Calculated properties

* V5CoPt4 (No. 123): SevenNet-0 (machine-learned potential) formation enthalpy -0.46 eV/atom
* RhPt2Bi4 (No. 12): vdW-DF2 (remark: doubtful: it includes the strain energy of another functional's geometry) formation enthalpy 0.06 eV/atom
* Ta4MoWCo10 (Fmmm): MS-B86bl formation enthalpy -0.11 eV/atom
* Rh4Ag5 (No. 139): PET-OMAD-S (machine-learned potential) formation enthalpy 0.30 eV/atom
* GaAl4As2Sb3 (No. 8): r2SCAN+rVV10 (remark: doubtful: it includes the strain energy of another functional's geometry) formation enthalpy -0.35 eV/atom
* Ti2Br4ICl (No. 6): optPBE-vdW formation enthalpy -1.54 eV/atom
* Ir2Rh2Zn2AlIn (P-42m): BEEF-vdW formation enthalpy -0.46 eV/atom
* ZrTi2Se6 (C2/m): rVV10 formation enthalpy -1.13 eV/atom
* Hf4Ta4Te3Se (No. 107): r2SCAN+SOC (remark: doubtful: it includes the strain energy of another functional's geometry) formation enthalpy -0.59 eV/atom
* BeZn3Te4 (No. 121): PBEsol formation enthalpy -0.38 eV/atom
* Co6NiCu3 (No. 156): LDA (remark: doubtful: it includes the strain energy of another functional's geometry) formation enthalpy 0.10 eV/atom
* PdNi5 (No. 189): SevenNet-0 (machine-learned potential) formation enthalpy 0.04 eV/atom